compound & symmetry & method & remark & direct optical absorption onset E$_{onset}$ at 1 μm⁻¹ [eV] & computed energy difference ΔE (absorption onset minus band gap) [eV] & direct optical absorption onset E$_{onset}$ at 10 μm⁻¹ [eV] & absorption coefficient at 589 nm from direct transitions [per μm] & ideal solar cell efficiency for a 0.5 μm thick absorber with direct absorption only [%] \\
\hline
monoclinic NpNaRb$_2$Cl$_6$ & P2$_1$/c & r2SCAN+rVV10 shifted to the HSE06 gap & - & 4.98 & 1.16 & 5.05 & 0.00 & 0.0 \\
monoclinic GaGe$_3$Cl$_7$ & C2/m & r2SCAN+rVV10 shifted to the HSE06 gap & - & 3.24 & 0.23 & 3.39 & 0.00 & 2.4 \\
C14H12Co3N2O12 & P-1 & r2SCAN+rVV10 shifted to the HSE06 gap & - & 3.59 & 0.09 & 4.34 & 0.00 & 0.9 \\
monoclinic MnZnBaF$_7$ & P2$_1$/c & r2SCAN+U shifted to the HSE06 gap & - & 3.73 & 0.11 & 6.42 & 0.00 & 0.5 \\
monoclinic Ca$_6$SeS$_5$ & C2/m & r2SCAN shifted to the HSE06 gap & - & 4.06 & 0.75 & 4.29 & 0.00 & 0.0 \\
triclinic C$_{12}$H$_{17}$NO$_4$ & P$\bar{1}$ & r2SCAN+rVV10 shifted to the HSE06 gap & - & 3.32 & 0.01 & 3.35 & 0.00 & 2.1 \\
triclinic C$_9$H$_9$ClCuN$_5$ & P$\bar{1}$ & r2SCAN+rVV10 shifted to the HSE06 gap & - & 3.99 & 0.20 & 4.81 & 0.00 & 0.0 \\
monoclinic Zr$_2$BaF$_{10}$ & C2/c & r2SCAN shifted to the HSE06 gap & - & 8.55 & 0.25 & 9.03 & 0.00 & 0.0 \\
monoclinic SmCs$_3$F$_6$ & C2/m & r2SCAN shifted to the HSE06 gap & 4f levels left out & 8.26 & 0.26 & 9.58 & 0.00 & 0.0 \\
rhombohedral MgCa$_3$Br$_8$ & R$\bar{3}$m & r2SCAN+rVV10 shifted to the HSE06 gap & - & 5.51 & 0.34 & 6.36 & 0.00 & 0.0 \\
YBi15Ti12O48 & P1 & r2SCAN shifted to the HSE06 gap & - & 4.20 & 0.46 & 4.62 & 0.00 & 0.0 \\
orthorhombic Li$_2$C$_2$ & Immm & r2SCAN shifted to the HSE06 gap & - & 4.84 & 0.11 & 5.17 & 0.00 & 0.0 \\
orthorhombic Al$_4$SrS$_7$ & Pmn2$_1$ & r2SCAN shifted to the HSE06 gap & - & 4.77 & 0.36 & 5.10 & 0.00 & 0.0 \\
trigonal Na$_2$Ba$_6$Nb$_2$O$_{17}$P$_2$ & P$\bar{3}$m1 & r2SCAN shifted to the HSE06 gap & - & 4.88 & 0.20 & 5.17 & 0.00 & 0.0 \\
BiFeIn2O6 & R3 & r2SCAN+U shifted to the HSE06 gap & - & 2.98 & 0.12 & 3.04 & 0.00 & 4.7 \\
monoclinic Nb$_2$TeO$_8$ & C2/m & r2SCAN shifted to the HSE06 gap & - & 4.45 & 0.55 & 5.11 & 0.00 & 0.0 \\
trigonal Sc$_2$Sr$_3$TeO$_9$ & P$\bar{3}$m1 & r2SCAN shifted to the HSE06 gap & - & 5.47 & 0.39 & 6.09 & 0.00 & 0.0 \\
orthorhombic K$_2$SmMoO$_8$P & Ibca & r2SCAN shifted to the HSE06 gap & 4f levels left out & 5.79 & 0.23 & 6.04 & 0.00 & 0.0 \\
triclinic C$_8$H$_{24}$Ge$_2$InP & P$\bar{1}$ & r2SCAN+rVV10 shifted to the HSE06 gap & - & 4.92 & 0.08 & 5.45 & 0.00 & 0.0 \\
orthorhombic Zr$_2$MnNa$_5$F$_{15}$ & Cmcm & r2SCAN+U shifted to the HSE06 gap & - & 6.92 & 1.45 & 8.64 & 0.00 & 0.0 \\
trigonal MoFe$_2$Ba$_3$O$_9$ & P$\bar{3}$m1 & r2SCAN+U shifted to the HSE06 gap & - & 3.43 & 0.17 & 3.65 & 0.00 & 1.5 \\
monoclinic NbAcRa$_2$O$_6$ & C2/m & r2SCAN shifted to the HSE06 gap & - & 4.95 & 0.48 & 5.48 & 0.00 & 0.0 \\
TlLuBeF6 & P21/m & r2SCAN shifted to the HSE06 gap & - & 6.81 & 0.16 & 6.86 & 0.00 & 0.0 \\
rhombohedral DyLi$_2$IO$_6$ & R$\bar{3}$ & r2SCAN shifted to the HSE06 gap & 4f levels left out & 5.19 & 0.29 & 5.82 & 0.00 & 0.0 \\
monoclinic Cd$_2$Na$_3$SbO$_6$ & C2/m & r2SCAN shifted to the HSE06 gap & - & 3.84 & 0.69 & 4.54 & 0.00 & 0.6 \\
monoclinic SrBa$_2$B$_2$S$_6$ & C2/m & r2SCAN+rVV10 shifted to the HSE06 gap & - & 3.80 & 0.71 & 4.22 & 0.00 & 0.8 \\
Rb5YO4 & Pmmn & r2SCAN+rVV10 shifted to the HSE06 gap & - & 4.09 & 0.92 & 4.60 & 0.00 & 0.3 \\
orthorhombic ordered Mg$_{0.75}$Cd$_{0.25}$O & Cmmm & r2SCAN shifted to the HSE06 gap & - & 4.61 & 0.62 & 5.14 & 0.00 & 0.0 \\
triclinic C$_{14}$H$_9$Cl$_2$NO$_5$ & P$\bar{1}$ & r2SCAN+rVV10 shifted to the HSE06 gap & - & 3.37 & 0.02 & 3.42 & 0.00 & 1.8 \\
monoclinic Bi$_6$HfO$_{16}$P$_2$ & C2 & r2SCAN shifted to the HSE06 gap & - & 4.22 & 0.10 & 5.19 & 0.00 & 0.0 \\
monoclinic InCsP$_2$O$_7$ & P2$_1$/c & r2SCAN shifted to the HSE06 gap & - & 6.88 & 0.89 & 7.62 & 0.00 & 0.0 \\
tetragonal Cd$_2$Fr$_3$Cl$_7$ & I4/mmm & r2SCAN+rVV10 shifted to the HSE06 gap & - & 4.29 & 0.47 & 5.86 & 0.00 & 0.0 \\